First-principles data

According to r2SCAN (Freysoldt), monovacancy (3-fold site) in HfO2 of thickness 4 nm atop SiO2 of thickness 3.85 nm has a BE of 0.000 eV, a memory window of 4.10 V, a log₁₀(t_ret/s) of 10.3 and a log10 of the erase time in seconds of 0.0495.